DFT results

(cyclopentadienyl)tris(dimethylamido)hafnium adsorbed on a full inhibitor layer of butanoic acid (bound by nPrCOOH + OH* → C4H7O2* + H2O; 5.0 per nm²), less one molecule per cell, on a-HfO2 (6.7 OH/nm²) (cell footprint 1.19 nm²) was studied in r2SCAN+rVV10 (remark: not checked against measurements; one patch of a glass that a learned potential made), where its molecular adsorption energy (negative if bound) equals -0.98 eV.
NH3 adsorbed on a full inhibitor layer of acetylacetone (enol) (bound by Hacac → C5H7O2* + ½ H2; 2.5 per nm²) on bare Ru(0001) surface (cell footprint 1.57 nm²) was studied in rev-vdW-DF2//r2SCAN+rVV10 (remark: r2SCAN+rVV10 missed its lab check on layers' densities and losses), where its molecular adsorption energy (negative if bound) equals -0.65 eV.
Dicarbonyl(methylcyclopentadienyl)(nitrosyl)molybdenum adsorbed on a full inhibitor layer of acetylacetone (enol) (bound by Hacac + OH* → C5H7O2* + H2O; 3.6 per nm²) on amorphous Al2O3 with 7.2 OH per nm² (1.11 nm² cell) was studied in HSE06-D3(BJ)//r2SCAN+rVV10 (remark: not checked against measurements; one patch of a glass that a learned potential made; the slab has a lower form), where its molecular adsorption energy (negative if bound) equals -0.65 eV.
Within optB88-vdW//r2SCAN+rVV10, bis(ethylbenzene)molybdenum adsorbed on a full inhibitor layer of butanethiol (bound by BuSH → C4H9* + S* + ½ H2; 2.7 per nm²), less one molecule per cell, on bare W(110) (1.48 nm² cell) (remark: not checked against measurements; a structure isn't fully relaxed) is found to have a molecular adsorption energy (negative if bound) of -1.41 eV.